Computed values

| Compound | Case | Functional | Principal ¹³C hyperfine value (smallest in size) [MHz] | Principal ¹³C hyperfine value (middle in size) [MHz] | Principal ¹³C hyperfine value (largest in size) [MHz] | Core-polarization part of the isotropic ¹³C hyperfine coupling [MHz] |
|---|---|---|---|---|---|---|
| 3C-SiC | Ag$_{Si}$ defect, 3C polytype, charge +1, spin 1, about C3v symmetry, nucleus: C with 3 Si at 1.88 Å and 1 Ag at 2.13 Å, 3.45 Å from the atom with the most spin | hybrid DFT (HSE06) | 2.51 | 2.51 | -9.22 | 2.30 |
| cubic diamond (C) | Li$_{C}$ defect, charge 0, spin 3/2, about C3v symmetry, nucleus: C with 4 C at 1.49 to 1.55 Å, 4.16 Å from the atom with the most spin, mean of 3 alike | hybrid DFT (HSE06) | -2.92 | -5.13 | -5.68 | 0.07 |